Calculated properties

CaNb3O8 [Cm] was studied in r²SCAN (remark: the magnetic order is undecided), where its net magnetic moment μ equals 0.08 μB/atom. monoclinic ScNb$_{2}$O$_{6}$ [P2$_{1}$/c] was studied in r²SCAN+DMFT at 600 K, where its magnetic-ion contribution to the states at the poorer edge of the DMFT gap (0 if there is no gap or a wide band sets it) equals 0.00 %. tetragonal MnCo$_{3}$Ga$_{4}$ [P4/mmm] (j: 0.4, double counting: fixed, bands: pbesol, kelvin: 600) was studied in PBEsol+DMFT at 600 K with J = 0.4 eV and a fixed double counting, where its magnetic-ion contribution to the states at the poorer edge of the DMFT gap (0 if there is no gap or a wide band sets it) equals 0.00 %. SrCl2F8 [I422] was studied in r²SCAN+rVV10, where its D$_{calc}$ equals 3.03 g/cm³, its energy above the convex hull of competing phases equals 36 meV per atom and its atomisation energy per atom equals 2.73 eV per atom. Within a photovoltaic cell's simulation (drift-diffusion, with HSE06's gap and AMSET on r²SCAN's bands), tetragonal CuCdGaS$_{3}$ [I$\bar{4}$2d] (light: lamp, lifetime: 1, gap: HSE06, bands: semilocal) is found to have a light-to-electricity conversion efficiency under the lamp of 21.5 %, a Voc (lamp illumination) of 0.94 V, a short-circuit current density J$_{sc}$ normalized to lamp irradiance of 292 mA/W and a FF under lamp light of 78 %. Within AFQMC on cohesion (against r²SCAN), cubic calcium molybdate (CaMoO$_{4}$) [F$\bar{4}$3m] is found to have an AFQMC correction to the cohesive energy of -0.09 eV per atom. Within the relaxation of a second structure type (r²SCAN), LiPtBi [F-43m] is found to have a ΔE$_{g}$ (DFT, original → PbFCl-type structure) of 0.00 eV and a volume change on transformation to the PbFCl-type structure of -9.0 %. tetragonal tricadmium silicate (Cd$_{3}$SiO$_{5}$) [P4/nmm] was studied in DD-RSH-CAM with spin-orbit coupling, where its calculated band gap equals 3.72 eV. CdHfO3 [Pnma] was studied in HSE06, where its calculated band gap equals 4.06 eV. The (010) surface plane of monoclinic silica (SiO$_{2}$) [Cm] was studied in r²SCAN, where its specific surface energy equals 1.46 J m-2. Experimentally, SiO2 (phase not stated) has a mean surface energy of 0.287 J/m². Within HSE06, TlGe3SbTe5 [R3m] is found to have a calculated band gap of 0.58 eV. Within r²SCAN+rVV10, dimorphite (tetraarsenic trisulfide) is found to have a shear modulus of 7 GPa and an elastic modulus of 17 GPa. Within PBEsol+DMFT at 600 K with a fixed double counting, rhombohedral Fe$_{4}$Pt [R$\bar{3}$m] (double counting: fixed, bands: pbesol, kelvin: 600) is found to have a magnetic-ion contribution to the states at the poorer edge of the DMFT gap (0 if there is no gap or a wide band sets it) of 0.00 % and an average long-lived magnetic moment of the Fe atoms from DMFT of 2.30 μ_B. tetragonal Ag$_{2}$AlBS$_{4}$ [I$\bar{4}$] was studied in HSE06, where its calculated band gap equals 3.23 eV. Mo4Fe4Si7 [I4/mmm] was studied in PBEsol+DMFT at 600 K with a fixed double counting, paramagnetic, where its E$_{g}$ (DMFT, paramagnetic) equals 0.0 eV, its DMFT mass enhancement 1/Z equals 1.44, its electronic specific heat coefficient γ per formula unit from dynamical mean-field theory equals 53.8 mJ/(mol K²), its largest single-axis instantaneous local moment from dynamical mean-field theory equals 1.74 μ_B and its DMFT persistent local moment equals 0.44 μ_B. Within r²SCAN, tetragonal MgTi$_{2}$Ir$_{3}$ [P4/mmm] is found to have a volume per atom of 15.0 A^3/atom. NaMgH3 [Pnma] (reaction: emptying_H2) was studied in the RPA on a reaction (on r²SCAN's orbitals), where its RPA mean reaction energy for full H$_{2}$ release equals 1.08 eV per molecule. CrZrN2 [Pnma] was studied in r²SCAN, where its formation energy per atom equals -1.38 eV per atom. Within r²SCAN+rVV10, monoclinic GaSe$_{2}$ [P2$_{1}$/c] is found to have a formation energy per atom of -0.46 eV per atom. Cd5OS4 [I-4m2] was studied in r²SCAN+rVV10, where its bulk elastic modulus equals 69 GPa. Bi3In2Se7I [Pnma] was studied in r²SCAN+rVV10, where its volume per atom equals 28.9 A^3/atom. Within r²SCAN, the (111) surface plane of tetragonal NaTlBi$_{2}$ [P4/mmm] is found to have a specific surface energy of 0.23 J m-2. Ti2NiSi2 [C2/m] was studied in r²SCAN, where its D$_{calc}$ equals 5.06 g/cm³, its energy above the convex hull of competing phases equals 32 meV per atom, its atomisation energy per atom equals 5.48 eV per atom and its DOS at the Fermi level equals 0.67 per eV per atom. Within HSE06, half-Heusler TiRhSb is found to have a calculated band gap of 1.48 eV. hexagonal RbGaSn [P6$_{3}$/mmc] was studied in r²SCAN+rVV10, where its formation energy per atom equals -0.27 eV per atom. Within r²SCAN+rVV10, monoclinic Cu$_{2}$CdSnTeSe$_{3}$ [Cm] is found to have a D$_{calc}$ of 5.88 g/cm³, an energy above the convex hull of competing phases of 21 meV per atom, an atomisation energy per atom of 3.34 eV per atom and a DOS at the Fermi level of 0.00 per eV per atom. triclinic Cu$_{2}$Mg(PO$_{4}$)$_{2}$ [P$\bar{1}$] was studied in r²SCAN+U, where its net magnetic moment μ equals 0.00 μB/atom. Within PBEsol+DMFT at 600 K with a fixed double counting, paramagnetic, hexagonal Ti$_{2}$SbP [P6$_{3}$/mmc] is found to have an E$_{g}$ (DMFT, paramagnetic) of 0.0 eV, a DMFT mass enhancement 1/Z of 1.20, an electronic specific heat coefficient γ per formula unit from dynamical mean-field theory of 3.8 mJ/(mol K²), a largest single-axis instantaneous local moment from dynamical mean-field theory of 1.63 μ_B and a largest long-lived local moment along one axis in paramagnetic DMFT of 0.10 μ_B. Within HSE06, (NH4)2(H3PO4)(SO4) [Pc] is found to have a calculated smallest valence-to-conduction band separation at the same k-point of 7.34 eV. hexagonal ScAuGe [P6$_{3}$mc] was studied in GGA-PBEsol, where its average linear CTE at 300 K from full quasi-harmonic PBEsol calculations equals 13.2 10⁻⁶/K and its fraction of the positive contribution to thermal expansion canceled by modes with negative Grüneisen parameters at 300 K (PBEsol) equals 0.00 %. Mn15Co4Ga [P4/mmm] was studied in r²SCAN, where its net magnetic moment μ equals 1.16 μB/atom. Within r²SCAN, cubic Fe$_{3}$In$_{3}$Sn$_{4}$ [Im$\bar{3}$m] is found to have a bulk elastic modulus of 64 GPa.